First-principles data

With r²SCAN, we obtain for intermetallic NaAcRh4 (space group F-43m, No. 216) a mean atomic volume of 18.4 A^3/atom.
With r²SCAN, we obtain for NaSnN (space group P63mc) (remark: without LO-TO splitting) a highest Γ-point phonon frequency of 540 cm-1.
With GGA-PBEsol, we obtain for CaGeSb2 (space group P4/mmm, No. 123) a mean atomic volume of 24.3 A^3/atom.
With r2SCAN+rVV10, we obtain for Pt2TeCl2 (space group Ibam, No. 72) a min. optical phonon freq. (Γ point) of 32 cm-1 and a highest optical phonon frequency for q → 0 including the nonanalytic term of 325 cm-1.
With r²SCAN, we obtain for LiFeSe2 (space group I-42d) a largest principal effective mass of holes of 1.15 m₀, an energy separation between the highest and second-highest valence bands at the VBM k-point of 0.21 eV, a closest approach in energy of the next band to the lowest conduction band in the vicinity of the CBM of 0.18 eV and a minimum VB1–VB2 splitting over states near the VBM of 0.12 eV.
With r²SCAN, we obtain for intermetallic Li2MgIn (space group F-43m, No. 216) a formation energy from the elements of -0.29 eV/atom.
Calculations on lithium copper zirconium iodide (LiCuZrI6) (space group P3, No. 143) with r2SCAN+D4 yield a minimum VB1–VB2 splitting over states near the VBM of 0.00 eV, a lowest hole effective mass in any crystal direction of 0.90 m₀, an energy separation between the highest and second-highest valence bands at the VBM k-point of 0.02 eV and a hole effective mass averaged in the layer plane of 0.90 m₀.
With r2SCAN+rVV10, we obtain for Ca3GeS4 (space group R3m, No. 160) a total magnetic moment per atom of 0.00 Bohr magnetons per atom.